r²SCAN+rVV10 gives the reaction Ti(NMe2)4 → C8H23N4Ti* + H* (by C-H scission; Ti(NMe2)4 = tetrakis(dimethylamido)titanium) at a full inhibitor layer of butanethiol (bound by BuSH → C4H9S* + ½ H2; 5.7 per nm²), less one molecule per cell, on bare Ru(0001) (1.57 nm² cell) (remark: not checked against measurements; a product has no bond to the surface, and might desorb) a ΔE_rxn (separated reactants → adsorbed products) of 0.34 eV. optB88-vdW//rev-vdW-DF2 gives BH₂OC(CH₃)(CHC(CH₃)(O))* → BH₂* + acac* on Mo(110) (acac: acetylacetonate) (remark: not checked against measurements) a reaction energy with each species adsorbed separately of -0.48 eV. RPBE//rev-vdW-DF2 gives the elementary step Rh(CH₃)(CO)₂* + * → Rh(CO)₂* + CH₃* on Rh(211) (remark: this method puts whole depositions too far uphill) a reaction energy with each species adsorbed separately of -0.39 eV. HSE06-D3(BJ)//r²SCAN+rVV10 gives the reaction O-H* + HfCp(NMe2)3 → O-Hf(C5H5)(NMe2)2* + HNMe2 (HfCp(NMe2)3 = (cyclopentadienyl)tris(dimethylamido)hafnium) at a full inhibitor layer of (dimethylamino)trimethylsilane (bound by SiMe3(NMe2) + H* → SiC3H9* + C2H7N; 2.8 per nm²) on amorphous SiO2 with 4.1 OH per nm² (1.45 nm² cell) (remark: not checked against measurements; a spectator ligand has slipped on or left its metal; one patch of a glass that a learned potential made; the slab has a lower form) a ΔE_rxn (separated reactants → adsorbed products) of 1.21 eV. r²SCAN+rVV10//rev-vdW-DF2 predicts that N transfer from adsorbed CH₃N to the Si/Ti-terminated C54-TiSi₂(131) surface (unit cell with a < b < c) to give CH₃* and N* (remark: not checked against measurements) has a reaction energy with each species adsorbed separately of -0.32 eV. r²SCAN+rVV10 predicts that the reaction Mo(NMe2)4 → Mo(NMe2)3* + NMe2* (Mo(NMe2)4 = tetrakis(dimethylamido)molybdenum) on bare Co(0001) surface (surface cell area 0.84 nm²) (remark: not checked against measurements) has a ΔE_rxn (separated reactants → adsorbed products) of -2.98 eV. r²SCAN+rVV10//rev-vdW-DF2 gives the surface reaction SiCl(CH₃)₃_ads → Si(CH₃)₃_ads + Cl_ads on single-crystal Cu(111) (remark: not checked against measurements) a reaction energy with each species adsorbed separately of -0.44 eV. r²SCAN+rVV10//rev-vdW-DF2 gives cyclo[CH₂CH₂CH₂CH₂CH₂]* -> cyclo[CH₂CH₂CH₂CH₂CH]* + H* on Al-terminated Al₃Ti(110) (remark: not checked against measurements) a reaction energy with each species adsorbed separately of 0.58 eV. rev-vdW-DF2 predicts that the surface reaction CH₃CH₂CH₂CH₃_ads → CH₃CH₂CH₂CH₂_ads + H_ads on single-crystal Ir(211) (remark: not checked against measurements) has a reaction energy with each species adsorbed separately of -0.66 eV. r²SCAN+rVV10 gives the reaction [C3H7O]* + Mo(CO)6 → [C3H7O]Mo(CO)5* + CO at a full inhibitor layer of isopropanol (bound by iPrOH → C3H7O* + ½ H2; 4.0 per nm²), less one molecule per cell, on bare W(110) surface (surface cell area 1.48 nm²) (remark: not checked against measurements; other bonds change too) a ΔE_rxn (separated reactants → adsorbed products) of -3.49 eV and a reaction energy from the separated reactants to the separated products of -3.38 eV. rev-vdW-DF2//r²SCAN+rVV10 predicts that the reaction SiH2Cl* → SiHCl* + H* (decomposition of an adsorbed fragment; the group's H moves to a surface Si atom that is two bonds from its site, and its Si atom bonds to a surface Si atom that is two bonds from its site) at the two atoms of one dimer (Si-SiH2Cl and Si-Cl) on otherwise clean silicon(001)-2×1, strained by −3.0% in-plane (2.22 nm² supercell) (remark: not checked against measurements; a state with two lone dangling bonds may have a lower, spin-polarized form) has a net energy change on reaction, ΔE of -0.40 eV.